DFT results

Crystal & Symmetry & Case & Method & Remark & Result & experiment \\
\hline
orthorhombic scandium bismuth telluride Sc$_{4}$Bi$_{3}$Te & Cmmm & - & LDA & - & computed E$_{g}$ 0.00 eV & - \\
monoclinic Pb$_{2}$Si$_{3}$O$_{8}$ & C2/m & - & r²SCAN & doubtful: it relaxed to a cell whose proportions differ from the given one's by over 8% & directionally averaged hole effective mass (harmonic mean) 1.818 m_e & - \\
monoclinic indium gallium aluminum arsenide InGa$_{2}$AlAs$_{4}$ & Pm & -0.75% strain applied along the [100] axis & r²SCAN & - & computed smallest valence-to-conduction band gap at the same k-point 0.705 eV & - \\
orthorhombic cadmium iron mercury telluride Cd$_{2}$FeHgTe$_{4}$ & Pmm2 & - & PBEsol+DMFT & - & max. long-lived d moment (PM state) 3.844 μ_B; maximum instantaneous local moment of a d shell 3.872 μ_B & - \\
monoclinic NiAg$_{5}$In$_{4}$ intermetallic & C2/m & - & GGA-PBEsol & - & Debye temperature derived from elastic moduli 162.0 K & - \\
orthorhombic PbTlIBr$_{2}$ & Cmc2$_{1}$ & - & AM05 & - & electron effective mass m* 0.45 m_e & - \\
TiAlTa2O8 & I-4 & - & HSE & - & maximum spin magnetic moment on a single atom 0.861 μ_B & - \\
La8Pt2Se2TeS3 & C2/m & -1.5% biaxial strain in the (100) plane & HISS & - & density of states N(E) averaged over approximately E$_{F}$ ± 0.4 eV 0.455 states/eV per atom; total energy per atom referenced to zero strain 7.252 meV per atom; average in-plane stress (tensile positive) -2.945 GPa & - \\
monoclinic cadmium pyrotantalate & C2/m & - & HSE & - & average nearest-neighbor distance at the 6-coordinate Cd site 2.326 angstrom & - \\
MoSnO2 & P3m1 & - & PBEsol+DMFT & - & computed E$_{g}$ 0.00 eV & - \\
tetragonal TiNb$_{9}$ intermetallic & P4/mmm & - & r²SCAN & - & volumetric mass density 8.203 g/cm3; avg. NN distance r$_{NN}$ 2.845 angstrom; cell length a 3.300 angstrom; c-axis lattice parameter 16.43 angstrom; average nearest-neighbor distance at the 8-coordinate Ti site 2.863 angstrom & - \\
beta-SnSe & Cmcm & +2% uniaxial strain along [001] & r2SCAN+rVV10 & - & directionally averaged hole effective mass (harmonic mean) 0.105 m_e; total energy per atom referenced to zero strain 1.890 meV per atom; stress along the uniaxial loading direction (positive for tension) 1.160 GPa & unstrained SnSe (orthorhombic, Pnma): hole mass = 0.15 m_e (density-of-states) \\
Mg2GeO4 & I-42d & -1.5% biaxial strain in the (001) plane & r²SCAN & - & total energy per atom referenced to zero strain 2.306 meV per atom; average in-plane stress (tensile positive) -1.751 GPa & - \\
orthorhombic Ta$_{2}$W$_{3}$Pb intermetallic & Cmmm & - & PET-OMAD-S (machine-learned potential) & - & min. optical phonon freq. at Γ (imag. as negative) 44.77 cm^-1 & - \\
tetragonal Ti$_{4}$CoHg$_{3}$ intermetallic & P4/mmm & - & PET-OMat-S (machine-learned potential) & doubtful: it relaxed to a cell whose proportions differ from the given one's by over 8% & bulk elastic modulus 110 GPa & - \\
monoclinic calcium chromium sulfide CaCr$_{2}$S$_{4}$ & P2/m & all spins aligned parallel & r²SCAN & - & maximum spin magnetic moment on a single atom 2.843 μ_B & - \\
orthorhombic lead silicide PbSi$_{5}$ & Fmm2 & -2% strain applied along the [100] axis & r²SCAN & - & density of states N(E) averaged over approximately E$_{F}$ ± 0.4 eV 0.119 states/eV per atom; total energy per atom referenced to zero strain 3.832 meV per atom; stress along the uniaxial loading direction (positive for tension) -2.504 GPa & - \\
hexagonal yttrium orthophosphate & P6$_{2}$22 & - & GW (G0W0 from HSE06) & - & computed E$_{g}$ 7.67 eV & YPO4 (I41/amd): band gap = 8.1 eV \\
tetragonal Nb$_{2}$Co$_{2}$GaBi intermetallic & I$\bar{4}$2d & - & HSE & - & atomic volume 16.6 Å³ per atom & - \\
C6H8P2O4 & P21/c & - & r2SCAN+D3(BJ) & - & volumetric mass density 1.470 g/cm3; avg. NN distance r$_{NN}$ 1.145 angstrom; cell length a 3.854 angstrom; b lattice parameter 7.243 angstrom; c-axis lattice parameter 16.92 angstrom; β (conventional cell) 99.63 ° & - \\
TaAsSe & P4/nmm & - & GGA-PBEsol & - & min. optical phonon freq. at Γ (imag. as negative) 65.73 cm^-1 & - \\
La4VP2Se & P2/m & - & HSE & not the ground state & atomic volume 28.7 Å³ per atom & - \\
rhombohedral WCo$_{3}$ intermetallic & R$\bar{3}$m & lattice fixed to that of NbCo$_{3}$ & r²SCAN & - & avg. NN distance r$_{NN}$ 2.505 angstrom; average nearest-neighbor distance at the 12-coordinate W site 2.554 angstrom & - \\
CdGaBiSe & R3m & - & HSE & - & computed E$_{g}$ 0.00 eV & - \\